Calculated properties

non-polar orthorhombic (Pbcn) HfO2 with N on 3.12% of the anion sites and F on 3.12% of the anion sites, Hf$_{32}$O$_{60}$N$_2$F$_2$ supercell, zero stress | r²SCAN+rVV10 | average effective coordination number of Hf: 5.8 | mean bond length at Hf sites: 2.082 Å | average effective coordination number of O: 2.9 | mean bond length at O sites: 2.081 Å | average effective coordination number of N: 3.0 | mean bond length at N sites: 2.038 Å
antipolar orthorhombic (Pbca) HfO2 with S on 1.56% of the anion sites, Hf$_{32}$O$_{63}$S supercell, zero stress | r²SCAN+rVV10 | average effective coordination number of Hf: 6.8 | mean bond length at Hf sites: 2.139 Å | average effective coordination number of O: 3.5 | mean bond length at O sites: 2.135 Å | average effective coordination number of S: 3.2 | mean bond length at S sites: 2.421 Å
centrosymmetric orthorhombic Hf$_{0.5}$Zr$_{0.5}$O$_2$ (Pbcn), film constrained in plane to the (011) net of the polar phase, biaxially strained by +3%, own lowest-energy orientation, alloy modeled by one Hf$_{16}$Zr$_{16}$O$_{64}$ SQS | r²SCAN+rVV10 | average effective coordination number of Hf: 5.9 | mean bond length at Hf sites: 2.085 Å | average effective coordination number of Zr: 5.9 | mean bond length at Zr sites: 2.100 Å | average effective coordination number of O: 2.9 | mean bond length at O sites: 2.092 Å